Computed values

Task: estimate the r2SCAN+D3(BJ) result for an arsenic dopant on a selenium site (next to 3 Bi) in Ba2Bi2Se5 (space group P-3m1) (1/20 substitution).
Answer: ΔE_sub 1.68 eV

Q: What does r2SCAN+D3(BJ) give for Cd substituting for Bi (3-fold site) in pilsenite (Bi4Te3) (space group R-3m) (1 in 16)?
A: The ΔE_sub is 1.03 eV.

Task: estimate the r2SCAN result for a magnesium dopant on an indium site (2-fold site) in Bi2In2Sn (space group C2/m) (1/12 substitution).
Answer: ΔE_sub -0.23 eV

Q: What does r2SCAN+SOC give for a magnesium dopant on a copper site in CuLaSrTe3 (space group Cmcm) (1/6 substitution) (remark: doubtful: it includes the strain energy of another functional's geometry)?
A: The ΔE_sub is -0.42 eV.

Q: What does HSE06 give for Au substituting for Al in Ti3Al (space group P63/mmc) (1 in 6) (remark: doubtful: it includes the strain energy of another functional's geometry)?
A: The ΔE_sub is 0.71 eV.

Task: estimate the PET-OMat-S+D3(BJ) (machine-learned potential) result for a tin dopant on an arsenic site (site 4 of 4) in AlAs6Ga3In2 (space group Pmm2) (1/12 substitution).
Answer: ΔE_sub 1.14 eV

Task: estimate the r2SCAN result for a silicon dopant on a gallium site in chalcopyrite CuGaSe2 (1/8 substitution).
Answer: ΔE_sub 2.14 eV

Task: estimate the AM05 result for a barium dopant on a cesium site in As3CsMg2Zn2 (space group P-4m2) (1/4 substitution) (remark: doubtful: it includes the strain energy of another functional's geometry).
Answer: ΔE_sub -0.32 eV

Task: estimate the r2SCAN result for a gold dopant on a platinum site in HfNi4Pt (space group F-43m) (1/4 substitution).
Answer: ΔE_sub 0.49 eV

Q: What does PET-OMat-S (machine-learned potential) give for a magnesium dopant on an aluminum site (site 4 of 6) in Al3GaN3P (space group Cm) (1/18 substitution)?
A: The ΔE_sub is 1.33 eV.

Task: estimate the PBEsol result for a vanadium dopant on a tantalum site in Al3RhTa2 (space group P63/mmc) (1/12 substitution).
Answer: ΔE_sub 0.67 eV

Task: estimate the r2SCAN+rVV10 result for a lead dopant on a calcium site in Ca2Ga2O5 (space group Ima2) (1/8 substitution).
Answer: ΔE_sub 4.87 eV

Task: estimate the PET-OMAD-S (machine-learned potential) result for Al substituting for Ga in Ta10Ga6N (space group P-31m) (1 in 12).
Answer: ΔE_sub 0.21 eV

Q: What does PET-OMat-S (machine-learned potential) give for a phosphorus dopant on a sulfur site in B2Cu2SSe3 (space group C2) (1/4 substitution)?
A: The ΔE_sub is 0.39 eV.

Task: estimate the r2SCAN result for a selenium dopant on a bismuth site in BiSb3Y4 (space group Pm-3m) (1/4 substitution) (remark: doubtful).
Answer: ΔE_sub -1.97 eV

Task: estimate the HSE06 result for an yttrium dopant on a tin site in chalcopyrite P2SnZn (1/8 substitution) (remark: doubtful: it includes the strain energy of another functional's geometry).
Answer: ΔE_sub -0.39 eV